Simulation summary

formula	method	remark	mean coordination of the cations	mean bond length [Å]	formation energy [eV/atom]
a-Si₀.₅₃B₀.₂₈Na₀.₁₄Ti₀.₀₅O₁.₆₅	r2SCAN+rVV10	a learned potential made the glass	3.96	1.741	-2.80